Calculated properties

formula; symmetry; functional; result
Al3Zr4; P6/mmm; DFT (r2SCAN); "stiffness coefficient c11 236 GPa; stiffness coefficient c12 40.1 GPa; stiffness coefficient c13 60.8 GPa; stiffness coefficient c33 218 GPa; stiffness coefficient c44 80.6 GPa"
CrCoCsCl6; C2; r²SCAN+U+rVV10; formation energy per atom -1.50 eV atom⁻¹
Zr3Ti2Si3; P63/mcm; DFT (r2SCAN); "Zr-site V_zz -5.39 ×10²¹ V/m²; zirconium electric field gradient (EFG) asymmetry parameter 0.61; magnitude of C_Q(Zr) 23.0 MHz; highest-frequency Zr NQR line 6.48 MHz; Ti-site V_zz -0.40 ×10²¹ V/m²; titanium electric field gradient (EFG) asymmetry parameter 0.00"
Zn7Cu5Sr; Imm2; DFT (r2SCAN); "occupation n_3d per Cu atom 9.8; Cu 3d-band center vs. E_F (occupied states) -3.29 eV; occupation n_3d per Zn atom 10; Zn 3d-band center vs. E_F (occupied states) -7.63 eV"
La2MnCrO6; P21/c; r²SCAN+U; "first-order pressure coefficient of the electronic gap -7.2 meV/GPa; calculated volumetric deformation potential of the energy gap 1.22 eV; calculated hydrostatic deformation potential of the lowest direct gap (dE/d ln V) 0.30 eV; slope of ln(magnetic moment) vs. ln(volume) 0.22; bulk modulus of elasticity 169 GPa"
filled skutterudite Ru4SrP12; -; DFT (r2SCAN); "G 101 GPa; modulus of elasticity 253 GPa; negative ratio of transverse to axial strain 0.25; crystallographic density D_x 5.42 g/cm3; bulk modulus of elasticity 166 GPa; universal anisotropic index 0.04"
Cr4AlSi; P4/mmm; DFT (r2SCAN); "imaginary dielectric function ε_2 (interband only) at 3 eV 23; imaginary dielectric function ε_2 (interband only) at 5 eV 10"
Mg11La; I4_1/amd; DFT (r2SCAN); "wavelength of the reflectance dip 520 nm; reflectivity at the dip wavelength 73 %"
Cu2AgAu; Cm; DFT (r2SCAN); "shortest Cu–Cu distance 2.51 Å; NN Cu–Au separation 2.67 Å; NN Cu–Ag separation 2.68 Å"
Ir2Ti2Ca; I4/mmm; DFT (r2SCAN); "NN Ti–Ir separation 2.54 Å; NN Ca–Ir separation 3.26 Å"
Co2Sr3O4Cl2; I4/mmm; GW (G₀W₀@r²SCAN); "calculated E_g^dir 2.12 eV; calculated band gap including spin-orbit coupling 2.11 eV; Z_VBM 0.65; Z factor at the conduction band edge 0.67"
Fe2CuO4; P4_122; hybrid DFT (HSE06); calculated E_g^dir 3.12 eV
C16H20CoO10; P-1; r²SCAN+rVV10; "VB effective density of states at 300 K 6.3e+20 cm⁻³; energy separation to the next valence band of the same spin 0.01 eV; energy offset to the valence-band maximum of the other spin channel 0.40 eV"
MnCaKCl6; C2/c; r²SCAN+U+rVV10; formation energy per atom -1.95 eV atom⁻¹
CoCsHP3O10; C2; hybrid DFT (HSE06); maximum absolute local magnetic moment on Co (atomic-sphere integration) 3.19 Bohr magnetons
FeTi4Si; P4/mcc; DFT (r2SCAN); "average Ti Bader charge 0.84 e; average Fe Bader charge -1.65 e; average Si Bader charge -1.70 e"